| Formula | Symmetry | Theory | Density of states within about 0.2 eV of the Fermi level [states/eV per atom] |
|---|---|---|---|
| ordered Zr0.5Ti0.5N | R-3m, No. 166 | LAK | 0.365 |
| AuSb4 | C2/c, No. 15 | WC | 0.497 |